Calculated properties

- amorphous Si3N4 with 4.3 NH2 and 4.3 NH per nm², reaction N-H* + MoCl5 → N-MoCl4* + HCl at a full inhibitor layer of 1,2,4-triazole (bound by triazole + NH2* → C2H2N3* + NH3; 3.4 per nm²), 1.16 nm² cell, gas at 10 Pa: transition-state theory on optB88-vdW//r2SCAN+rVV10 (remark: not checked against measurements; its edge-sharing tetrahedra may be unusually reactive; one patch of a glass that a learned potential made; the slab has a lower form; with estimated vibrations) log k (base 10, k in s⁻¹) for the surface reaction from the adsorbed state at 400 °C -9.1
- SiOCH model surface of methylated a-SiO<sub>2</sub> (2.8 Si-CH<sub>3</sub>/nm², 1.4 OH/nm²), reaction [C2H3O2]* + RuCp2 → C5H5* + [C2H3O2]Ru(C5H5) (RuCp2 = bis(cyclopentadienyl)ruthenium) at a full inhibitor layer of acetic acid (bound by AcOH + OH* → C2H3O2* + H2O; 0.7 per nm²), cell footprint 1.45 nm², gas pressure set to 10 Pa: transition-state theory on ωB97M-V//r2SCAN+rVV10 (remark: not checked against measurements; a higher saddle may lie on the way; from a constrained structure, not a true saddle; one patch of a glass that a learned potential made; the slab may have a lower form; with estimated vibrations) log k (base 10, k in s⁻¹) for the surface reaction from the adsorbed state at 250 °C -23.7
- bare Ru(0001), reaction [C5H8N]* + Ru(EtCp)2 → EtCp* + [C5H8N]Ru(EtCp)* (Ru(EtCp)2 = bis(ethylcyclopentadienyl)ruthenium) at a full inhibitor layer of pentanenitrile (bound by BuCN → C5H8N* + ½ H2; 2.5 per nm²), 1.57 nm² cell, gas at 10 Pa: transition-state theory on rev-vdW-DF2//r2SCAN+rVV10 (remark: not checked against measurements; from a constrained structure, not a true saddle; with estimated vibrations) log k (base 10, k in s⁻¹) for the surface reaction from the adsorbed state at 250 °C -25.8
- clean W(110), reaction [C5H14NSi]* + Ta(NtBu)(NMe2)3 → NMe2* + [C5H14NSi]Ta(NtBu)(NMe2)2* (Ta(NtBu)(NMe2)3 = (tert-butylimido)tris(dimethylamido)tantalum) at a full inhibitor layer of (dimethylamino)trimethylsilane (bound by SiMe3(NMe2) → SiC5H14N* + ½ H2; 2.0 per nm²), cell footprint 1.48 nm², gas pressure set to 10 Pa: transition-state theory on optB88-vdW//r2SCAN+rVV10 (remark: not checked against measurements; from a constrained structure, not a true saddle; with estimated vibrations) log k (base 10, k in s⁻¹) for the surface reaction from the adsorbed state at 250 °C -16.8